Simulation summary

Crystal & Symmetry & Case & Functional & Remark & Result \\
\hline
bare, unpassivated (110) RuAl & - & C atom (in C2H6Al; bonded to 3 H and Al) of reacted AlMe2Cl (split into C2H6Al (on Ru) and Cl (on Al and Ru)), adsorbed at a surface density of 1.00 × 10¹⁴ per cm² & RPBE ΔSCF on r²SCAN+rVV10 geometries & not checked against measurements; other products may be lower & chemical shift of the carbon 1s binding energy relative to carbon bound to 3 H and Al in vapour-phase dimethylaluminium chloride, after adding the work function that the surface has before adsorption -1.89 eV \\
clean Ir(111) surface & - & C atom (in C2H6NSi; bonded to 3 H and N; one of 2 alike) of reacted SiH3(NMe2) (split into C2H6NSi (on Ir) and 3 × H (on Ir)), adsorbed at a surface density of 0.98 × 10¹⁴ per cm² & PBEsol ΔSCF on r²SCAN+rVV10 geometries & not checked against measurements; other products may be lower; the hole is probably overscreened in this small cell; a charge-transfer final state, so the main line may lie higher & core-level C 1s binding-energy shift (relative to C bonded to 3 H and N in gaseous SiH3(NMe2), after adding the adsorbate-free surface's work function) 0.03 eV \\
(2×2)-O/Ru(0001) (0.25 ML, hcp hollow) & - & C atom (bonded to H and 2 C, and to O of the surface) of intact adsorbed benzaldehyde, adsorbed at a surface density of 0.99 × 10¹⁴ per cm² & r²SCAN ΔSCF on r²SCAN+rVV10 geometries & not checked against measurements; a bond of the surface opens & core-level C 1s binding-energy shift (relative to C bonded to H and 2 C in gaseous benzaldehyde, 1.39 and 1.39 Å from its heavy neighbours, after adding the adsorbate-free surface's work function) 0.24 eV; initial-state part of the C 1s shift (relative to C bonded to H and 2 C in gaseous benzaldehyde, 1.39 and 1.39 Å from its heavy neighbours, after adding the adsorbate-free surface's work function) 2.31 eV; final-state (screening) part of the C 1s shift (relative to C bonded to H and 2 C in gaseous benzaldehyde, 1.39 and 1.39 Å from its heavy neighbours, after adding the adsorbate-free surface's work function) -2.07 eV \\
clean NiSi(010) (Pnma setting, b the shortest axis) & - & C atom (bonded to 3 H and N; one of 2 alike) of intact adsorbed SiMe3(NMe2), adsorbed at a surface density of 0.89 × 10¹⁴ per cm² & r²SCAN ΔSCF on r²SCAN+rVV10 geometries & not checked against measurements; the thin slab distorts; the surface is metastable, as it has a lower form & C 1s core-level shift vs. C bound to 3 H and N in gas-phase DMATMS after adding the work function of the adsorbate-free surface -0.50 eV; C 1s BE shift (initial-state only, adsorbate-free surface WF added, vs. C bound to 3 H and N in TMSDMA gas) 1.92 eV; final-state contribution to the C 1s core-level shift relative to C bonded to 3 H and N in gas-phase SiMe3(NMe2) (work function of the adsorbate-free surface added) -2.42 eV \\
α-cristobalite SiO2(101) with 4.9 single silanols per nm² & - & C atom (in C7H20HfN3; bonded to 3 H and C; one of 2 alike) of the adsorbed product of the step O-Hf(NEtMe)3* + MeNH2 → O-Hf(NHMe)(NEtMe)2* + HNEtMe (earlier: Hf(NEtMe)4 binds at O-H and loses NEtMe as HNEtMe), coverage 0.61 per nm² & r²SCAN ΔSCF on r²SCAN+rVV10 geometries & not checked against measurements; the product may have lower forms & carbon 1s core-electron binding energy shift (ΔCEBE) from the C site with 3 H and one C as bonded neighbours in an isolated TEMAH molecule -0.36 eV; initial-state part of the C 1s shift (relative to C bonded to 3 H and C in gaseous Hf(NEtMe)4) 0.25 eV; final-state (screening) part of the C 1s shift (relative to C bonded to 3 H and C in gaseous Hf(NEtMe)4) -0.61 eV \\
a-HfO2 with OH coverage of 6.7 nm⁻² & - & C atom (bonded to 3 H and C; one of 2 alike) of intact adsorbed acetylacetone (enol), adsorbed at a surface density of 0.84 × 10¹⁴ per cm² & r²SCAN ΔSCF on r²SCAN+rVV10 geometries & not checked against measurements; one small patch, and a learned potential made the glass & C 1s BE shift from Hacac vapor (reference atom: C bonded to 3 H and C, heavy-neighbor distance 1.50 Å) -0.93 eV; initial-state part of the C 1s shift (relative to C bonded to 3 H and C in gaseous Hacac, 1.50 Å from its heavy neighbour) 0.27 eV; final-state (screening) part of the C 1s shift (relative to C bonded to 3 H and C in gaseous Hacac, 1.50 Å from its heavy neighbour) -1.20 eV \\
silicon (100) surface in the 2×1 reconstruction with one hydrogen atom bonded to each dimer atom & - & C atom (in C5H13O2Si; bonded to 3 H and C) of the adsorbed product of the step Si-H* + Si(nPr)(OMe)3 → Si-Si(nPr)(OMe)2* + MeOH, adsorbed at a surface density of 0.85 × 10¹⁴ per cm² & r²SCAN ΔSCF on r²SCAN+rVV10 geometries & not checked against measurements; the product may have lower forms & core-level C 1s binding-energy shift (relative to C bonded to 3 H and C in gaseous Si(nPr)(OMe)3) -0.80 eV; initial-state part of the C 1s shift (relative to C bonded to 3 H and C in gaseous Si(nPr)(OMe)3) 0.36 eV; final-state (screening) part of the C 1s shift (relative to C bonded to 3 H and C in gaseous Si(nPr)(OMe)3) -1.16 eV \\
clean Mo(110) surface & - & C atom (bonded to O and Co, and to 3 Mo of the surface; one of 2 alike) of intact adsorbed CoCp(CO)2, adsorbed at a surface density of 0.89 × 10¹⁴ per cm² & r²SCAN ΔSCF on r²SCAN+rVV10 geometries & not checked against measurements & C 1s binding energy plus the adsorbate-free surface's work function, minus the 1s binding energy of C bonded to O and Co in gas-phase CoCp(CO)2 -3.59 eV; initial-state part of the C 1s shift (relative to C bonded to O and Co in gaseous CoCp(CO)2, after adding the adsorbate-free surface's work function) 0.11 eV; final-state (screening) part of the C 1s shift (relative to C bonded to O and Co in gaseous CoCp(CO)2, after adding the adsorbate-free surface's work function) -3.70 eV \\
4H-SiC & P6_3mc & nitrogen interstitial adjacent to the hydrogen interstitial, 4H polytype, charge 0, on the C site with 4 Si at 1.88 to 1.90 Å, atom: C with 1 H at 1.09 Å, 1 N at 1.41 Å and 2 Si at 1.81 Å, 1.1 Å from the defect & HSE06 ΔSCF on r²SCAN geometries & such values missed their lab check; it made C-H's shift too negative & C 1s BE shift referenced to the same crystallographic site in the pristine host 0.67 eV; ΔE_B(C 1s) relative to the perfect-crystal C site average 0.65 eV \\
pristine CoSi2(111) terminated by a complete Si–Co–Si triple layer & - & C atom (in CH3Cl2Si; bonded to 3 H and Si) of reacted SiMeCl3 (split into CH3Cl2Si (on Co and Si) and Cl (on Co and Si)), adsorbed at a surface density of 0.91 × 10¹⁴ per cm² & r²SCAN ΔSCF on r²SCAN+rVV10 geometries & not checked against measurements; other products may be lower & core-level C 1s binding-energy shift (relative to C bonded to 3 H and Si in gaseous SiMeCl3, after adding the adsorbate-free surface's work function) -1.80 eV; initial-state part of the C 1s shift (relative to C bonded to 3 H and Si in gaseous SiMeCl3, after adding the adsorbate-free surface's work function) 0.25 eV; final-state (screening) part of the C 1s shift (relative to C bonded to 3 H and Si in gaseous SiMeCl3, after adding the adsorbate-free surface's work function) -2.05 eV \\
hydroxylated (0001) surface of α-Al2O3 with a bridging OH density of 15.3 nm⁻² & - & C atom (in C3H9HfO3; bonded to 3 H and O; one of 3 alike) of the adsorbed product of the step O-H* + Hf(OMe)4 → O-Hf(OMe)3* + MeOH, adsorbed at a surface density of 0.73 × 10¹⁴ per cm² & PBEsol ΔSCF on r²SCAN+rVV10 geometries & not checked against measurements; the product may have lower forms & binding-energy shift of the C 1s photoemission line relative to C attached to 3 H and one O in gaseous tetramethoxyhafnium -1.60 eV \\
β-Si3N4 (0001) facet functionalized with NH2 at 6.0/nm² and NH at 6.0/nm² & - & C atom (in C4H8O; bonded to 3 H and C) of reacted butanal (turned into C4H10NO (with NH2 from the slab, on Si)), adsorbed at a surface density of 0.67 × 10¹⁴ per cm² & PBEsol ΔSCF on r²SCAN+rVV10 geometries & not checked against measurements; other products may be lower & core-level C 1s binding-energy shift (relative to C bonded to 3 H and C in gaseous butanal) -1.24 eV \\